## CaAl<sub>2</sub>O<sub>4</sub> (Cmcm, #63)
r2SCAN meta-GGA results
calculated energy gap: 5.36 eV

## InAl<sub>2</sub>P<sub>3</sub> (Cmc2<sub>1</sub>, #36)
HSE06 hybrid DFT results
calculated energy gap: 2.54 eV

## Bi<sub>2</sub>O<sub>3</sub> (Pa-3, #205)
HSE06 hybrid DFT results
calculated energy gap: 3.79 eV
lab value: Bi2O3 (phase not stated): band gap 2.8 eV (n-type)

## KBiOTe (P4/nmm, #129)
HSE06 hybrid DFT results
calculated energy gap: 0.76 eV

## MgSO<sub>4</sub> (R-3c, #167)
DD-RSH-CAM results
calculated energy gap: 10.67 eV

## KCaF3 (Pnma)
HSE06 hybrid DFT results
calculated energy gap: 8.97 eV
lab value: band gap 10.86 eV

## RaHfS3 (I4/mcm)
HSE06 hybrid DFT results
calculated energy gap: 1.83 eV

## CuHf2V6O18 (P-1)
HSE06 hybrid DFT results
calculated energy gap: 2.69 eV

## BaSnF4 (P4/nmm)
HSE06 hybrid DFT results
calculated energy gap: 4.42 eV

## Re3Co (R-3m)
r2SCAN meta-GGA results
calculated energy gap: 0.00 eV

## Ba5MgSc2Mo2O15 (Immm)
HSE06 hybrid DFT results
calculated energy gap: 3.09 eV

## SrHf(AsO<sub>4</sub>)<sub>2</sub> (C2/m, #12)
HSE06 hybrid DFT results
calculated energy gap: 5.87 eV

## Ge<sub>23</sub>RuN<sub>32</sub> (P-43m, #215)
r2SCANh results
calculated energy gap: 1.79 eV

## Ac2MgHfTe6 (P21/c)
HSE06 hybrid DFT results
calculated energy gap: 0.33 eV

## Zr3O2 (P-3m1)
r2SCAN meta-GGA results
calculated energy gap: 0.00 eV

## MgScInS<sub>4</sub> (P-4m2, #115)
HSE06 hybrid DFT results
calculated energy gap: 2.97 eV

## rock-salt PbSe (Fm-3m, #225)
HSE06 with spin-orbit coupling results
calculated energy gap: 0.15 eV
lab value: band gap 0.27 eV (approximate)

## Na<sub>3</sub>AlTe<sub>3</sub> (Cmce, #64)
DD-RSH-CAM with spin-orbit coupling results
calculated energy gap: 3.83 eV

## Be<sub>2</sub>PoTe (P3m1, #156)
HSE06 hybrid DFT results
calculated energy gap: 2.55 eV

## Ba7Al12O25 (R3m)
HSE06 hybrid DFT results
calculated energy gap: 3.20 eV

## Cs2Rb2Ge4Nb2O15 (C2)
HSE06 hybrid DFT results
calculated energy gap: 4.51 eV

## Lu5MgSc5SiO18 (Cm)
r2SCAN0 results
calculated energy gap: 5.75 eV

## Cs2La2Ti3O10 (P21/c)
r2SCAN meta-GGA results
calculated energy gap: 2.69 eV

## BaSrTi<sub>2</sub>O<sub>6</sub> (R3m, #160)
HSE06 hybrid DFT results
calculated energy gap: 3.72 eV
lab value: Ba0.5Sr0.5TiO3 (alloy, Pm-3m): optical gap 3.2 eV (film, spin-coated at 8000 rpm on Si, annealed at 850 C, Tauc plot from reflectance)